Computed values

Formula; Space group; Functional; Theoretical smallest direct gap [eV]
SnSi5C6; P3m1, #156; ωB97X; 8.456